formula  symmetry  system  theory  remark  result
4H-carborundum  -  B–Ge defect pair (B$_{C}$–Ge$_{Si}$), 4H host, Si-sublattice h site and C-sublattice k site, 0 charge state, spin-1/2, near-C1 symmetry  DD-PBE0 on HSE06 geometries  -  combined contribution of all boron atoms to the net spin magnetisation 0.29 electrons; combined contribution of all carbon atoms to the net spin magnetisation 0.52 electrons; combined contribution of all germanium atoms to the net spin magnetisation 0.06 electrons; combined contribution of all silicon atoms to the net spin magnetisation 0.13 electrons
h-boron nitride  -  Mg–O defect pair (Mg$_{B}$–O$_{N}$), expt. lattice, Q = -1, spin state S = 1/2, point symmetry ≈ Cs  r2SCAN on HSE06 geometries  -  combined contribution of all boron atoms to the net spin magnetisation 0.63 electrons; combined contribution of all magnesium atoms to the net spin magnetisation 0.16 electrons; combined contribution of all nitrogen atoms to the net spin magnetisation 0.17 electrons; combined contribution of all oxygen atoms to the net spin magnetisation 0.04 electrons
alpha-quartz silicon(IV) oxide  P3$_{2}$21, no. 154  B–Li defect pair (B$_{Si}$–Li$_{i}$), -1 charge state, S = 1/2, symmetry close to C1  PBEsol on HSE06 geometries  this charge is never the stable one  combined contribution of all boron atoms to the net spin magnetisation 0.00 electrons; combined contribution of all lithium atoms to the net spin magnetisation 0.18 electrons; combined contribution of all oxygen atoms to the net spin magnetisation 0.42 electrons; combined contribution of all silicon atoms to the net spin magnetisation 0.41 electrons
diamond (carbon)  -  B–O defect pair (B$_{C}$–O$_{C}$), -2 charge state, S = 1/2, symmetry close to C1  PBEsol on HSE06 geometries  -  combined contribution of all boron atoms to the net spin magnetisation 0.00 electrons; combined contribution of all carbon atoms to the net spin magnetisation 0.89 electrons; combined contribution of all oxygen atoms to the net spin magnetisation 0.11 electrons